At the r2SCAN-L level, Pd3Ni3GeSi5 in P4mm shows a heat of formation of -0.28 eV atom⁻¹.

At the r2SCAN meta-GGA level, Hf2ScN in P63/mmc (+3% biaxial strain in the (10-10) plane) shows a volume per atom of 18.4 Å3/atom.

At the r2SCAN+rVV10 level, AgBiTe2 in P4/mmm shows a heat of formation of -0.08 eV atom⁻¹.

According to DFT-LDA, Sn3Ge7Si2 in Cm ((010)-plane biaxial strain: +2%) has an electronic DOS in a window of about ±0.4 eV centered on the Fermi energy of 0.169 states/eV per atom.